Computed values

Crystal  Symmetry  Functional  Volume [Å³ per atom]
Bi1 Fe2 O6 Ti1  R3  CHGNet 0.3.0 (machine-learned potential)  12.1